Calculated properties

Q: What does CCSD(T)//ωB97X-D3(BJ) give for the gas-phase dissociative ionization e⁻ + TeMe(NiPr2) → TeMe⁺ + NiPr2 + 2 e⁻ (remark: not checked against measurements)?
A: The thermochemical onset at 0 K is 10.06 eV.

Task: estimate the binary-encounter-Bethe (BEB) theory on Hartree-Fock orbitals with an ωB97M-V threshold result for gaseous AlH (name: aluminium monohydride) (remark: this method missed its lab check).
Answer: total electron-impact ionization cross section at the peak 4.96 Å²

Task: estimate the RPBE//rev-vdW-DF2 result for SiHCl₃* dissociation to SiCl₃* + H* on the (111) face of Si-terminated CoSi₂ carrying 0.7 diisopropyl-diazabutadiene per nm² (1.49 nm² cell, iPr-dad: 1,4-diisopropyl-1,4-diazabutadiene) (remark: DFT didn't follow the whole path).
Answer: ETS − E(gas-phase reactant) 0.94 eV

Task: estimate the r2SCAN+rVV10//rev-vdW-DF2 result for solid V(S2CNEt2)3 (molecular crystal, SG P21/c, 4 f.u./primitive cell) (remark: the same calculation in rev-vdW-DF2 missed its lab check on differences between like compounds).
Answer: electronic energy change on sublimation (no vibrational terms) 206.9 kJ/mol and ΔH_sub(298 K) estimated as ΔE_static − 2RT 201.9 kJ/mol

Q: What does ωB97M-V/SMD//B3LYP-D4 give for the aqueous cleavage of the Si-O bond of Si(OH)F2-OH by two HF (explicit solvation by 3 extra waters, 1 molar etchant in preassociated form, associative channel) (remark: this method missed its lab check)?
A: The reactant complex (RC) electronic energy relative to infinitely separated reactants is -37.3 kJ/mol, the electronic energy of TS1 (Si–F bond formation and 2 H transfers) relative to the separated reactants is -20.1 kJ/mol, the electronic energy of formation of the first intermediate (adduct) from the isolated reactants is -60.9 kJ/mol, the electronic energy ΔE of the second TS (transfer of H) measured from the separated reactants is -49.6 kJ/mol, the electronic energy of the second reaction intermediate (adduct) measured from the reactants at infinite separation is -62.6 kJ/mol and the E_elec(TS3, Si–O cleavage) − ΣE_elec(isolated reactants) is -39.8 kJ/mol.

Q: What does HSE06 on r2SCAN geometries give for an O atom (neighbours Ga at 1.84 Å (which has 4 O), Zn at 1.92 Å (4 O), Zn at 2.15 Å (4 O), Zn at 2.32 Å (4 O); 2.53 Å from the defect) at an O vacancy holding one H (charge +1; as H on metal; the missing O was bonded to 4 Zn; nearest metals Zn at 1.7 Å, Zn at 2.0 Å, Zn at 2.2 Å, Zn at 2.7 Å and Zn at 3.2 Å) in a-GaZnO (Ga:Zn = 1:2) (remark: such values missed their lab check; a learned potential made the glass; the sign means little, as η is near 1)?
A: The ¹⁷O quadrupole coupling constant (C_Q) is -2.86 MHz and the quadrupole asymmetry parameter η is 0.98.

Task: estimate the result of a mean-field microkinetic model on rev-vdW-DF2 (worse than guessing on published processes) for thermal ALD of Mo2N on Mo/N-terminated β-Mo2N(001) from Mo(N(CH3)2)4, then (CH3)3CNH2 (doses: 10 Pa for 2 s then 100 Pa for 10 s, with 5 s purges) (remark: this model missed its lab check; the model lacks some of a nitride's states, so a lack of growth may be false; the model has no sink for the precursor's carbon, so any that stays limits growth; saturation is unsure, as dense layers rebuild the surface; no growth of Mo2N, with solid C favoured; that may be false, as this functional puts deposition too far uphill).
Answer: net Mo deposition per ALD cycle at 400 °C 0.00 atoms/nm² and net N deposition per ALD cycle at 400 °C 0.00 atoms/nm²

Task: estimate the HSE result for a hafnium–oxygen defect pair (Hf_La–Oᵢ) in A-type lanthanum oxide (charge +2, spin 1/2, about C1 symmetry, nucleus: O with 1 Hf at 2.05 Å and 3 La at 2.43 to 3.03 Å, 2.43 Å from the atom with the most spin).
Answer: ¹⁷O HFC principal value Aii (lowest in magnitude) -1.64 MHz, principal component of A(¹⁷O) with the second-largest magnitude -2.85 MHz, largest-magnitude principal value of the ¹⁷O hyperfine tensor -126 MHz and core correction A1c to the ¹⁷O Fermi-contact hyperfine coupling 35.9 MHz